Simulation summary

Compound & Case & Theory & Remark & Result \\
\hline
InGaZnO$_4$ quenched into the amorphous state at 270 K ps⁻¹ & Zn atom (neighbours O at 1.94, 2.07 and 2.08 Å; nearest metal In at 2.82 Å; 1.66 Å from the defect) with the most spin in its sphere at an O vacancy holding one H (charge 0; as H on metal; the missing O was bonded to 1 In, 1 Ga and 1 Zn; nearest metals Zn at 1.7 Å, In at 2.1 Å, Ga at 2.5 Å, Zn at 3.2 Å and Zn at 3.5 Å) & LAK on r²SCAN geometries & a learned potential made the glass; this form is never the stable one in HSE06 & s-orbital spin population in the atom's PAW sphere 0.093 electrons; spin-up minus spin-down p occupancy of the atom's PAW sphere 0.065 electrons; d-projected spin population within the atomic PAW sphere -0.002 electrons \\
amorphous SiO$_2$ with a surface OH concentration of 4.1 per nm² & reaction O-H* + SiH3(NiPr2) → O-SiH3* + HNiPr2 (first ligand exchange), 1.45 nm² slab cell & HSE06-D3(BJ)//r²SCAN+rVV10 & not checked against measurements; one patch of a glass that a learned potential made; the reference surface relaxed to a lower form & adsorption energy prior to reaction, negative for binding -1.13 eV; reaction energy after desorption of the gaseous product, relative to the separated reactants -0.69 eV; reaction energy at the most stable site found, from separated reactants to separated products -0.85 eV; energy of the adsorbed products relative to the separated reactants, before desorption -1.28 eV; desorption energy E$_{des}$ (gaseous product) 0.59 eV \\